DFT results

Ge2Bi2Te5 (Cm)
functional: PET-OMat-S (machine-learned potential)
volume: 34.2 Å³ per atom

Hf8O13 (R-3), -1.6% biaxial strain in the (10-10) plane
functional: DFT (PBEsol)
calculated smallest direct gap: 0.836 eV

Mo3NbSe8 (Pmm2), -2.25% biaxial strain in the (001) plane, other dimensions held
functional: GFN1-xTB (tight binding)
remark: doubtful: it relaxed to a cell whose proportions differ from the given one's by over 8%
density of states within about 0.4 eV of the Fermi level: 0.317 states/eV per atom
energy relative to the unstrained cell: 7.967 meV/atom
mean in-plane stress, positive in tension: -3.279 GPa

MgAgAs-type NiLuSb, +3.6% biaxial strain in the (111) plane
functional: PBE0
calculated smallest direct gap: 1.811 eV

MgZrO3 (R3c)
functional: r2SCAN meta-GGA
calculated smallest direct gap: 5.316 eV

Ge2STe (R-3m)
functional: DFT (PBEsol)
density: 5.699 g/cm³
mean distance to the nearest neighbour: 2.764 Å
lattice constant a: 3.987 Å
lattice constant c: 19.36 Å
mean distance from the Ge site to its 6 nearest neighbours: 2.815 Å

MnAg3 (Cmmm)
functional: DFT (PBE)
remark: not the ground state; doubtful: it includes the strain energy of another functional's geometry
formation energy: 0.22 eV per atom

InLiO2 (I41/amd), +1.5% biaxial strain in the (001) plane
functional: HSE06@PBE
calculated smallest direct gap: 3.987 eV

GaInTe2 (I222)
functional: PET-OMat-S (machine-learned potential)
volume: 31.3 Å³ per atom

MgGeZn2O4 (P3m1), on the lattice of MgCdZn2O4
functional: MACE-MPA-0 (machine-learned potential)
lowest optical phonon at the zone centre (negative if imaginary): 30.85 cm⁻¹

H2Mg2SiO5 (Imm2)
functional: MACE-MPA-0+D3(BJ) (machine-learned potential)
volume: 11.7 Å³ per atom

W6Mo (Fmmm), -0.75% uniaxial strain along [010]
functional: r2SCAN+rVV10
volume: 15.6 Å³ per atom

Ti2ZrSr3O9 (P-3m1), -3% uniaxial strain along [0001]
functional: DFT-LDA
calculated band gap: 2.04 eV

HfSi3C4 (P3m1)
functional: GFN1-xTB (tight binding)
shear modulus (Hill average): 38.48 GPa
Young's modulus (Hill average): 107.0 GPa
elastic constant C11: 314.1 GPa
elastic constant C12: 102.1 GPa
elastic constant C13: 76.31 GPa

YSc4N5 (C2/m)
functional: r2SCAN+D3(BJ)
volume: 11.9 Å³ per atom

CrVO4-type PVO4 (Cmcm), spins ferromagnetic
functional: LDA+U
net magnetic moment: 0.33 μB per atom

TiO2 (P3121), +0.75% uniaxial strain along [0001]
functional: DFT (PBE)
mean transverse strain: -0.322 %

Ga3B2P3Sb2 (R3m), at 4 GPa
functional: PET-OMAD-S (machine-learned potential)
volume: 18.3 Å³ per atom

SnZrSe4, two-dimensional structure, +0.75% biaxial strain in its plane
functional: DFT (PBE)
energy relative to the unstrained cell: 0.996 meV/atom
mean in-plane stress, positive in tension: 0.511 N/m

Eu2SrPBi (P4/mmm), on the lattice of Ba2SrPBi
functional: DFT (PBE)
mean distance to the nearest neighbour: 3.202 Å
mean distance from the Eu site to its 6 nearest neighbours: 3.547 Å

W2TeO9 (Cmmm), -1.2% uniaxial strain along [100]
functional: DFT (PBE)
remark: doubtful
hole mass (harmonic mean over directions): 1.730 m_e

L21 SnFeRu2
functional: r2SCAN meta-GGA
net magnetic moment: 1.08 μB per atom
experimental value: saturation moment per atom 0.825 μB (Heusler, 77 K, in a field of 7 kOe)

ScCu2InO4 (P2/m)
functional: DFT (PBE)
calculated band gap: 1.26 eV

Hf2LaNaO6 (Amm2), at 2 GPa
functional: DFT (PBEsol)
hole mass (harmonic mean over directions): 1.401 m_e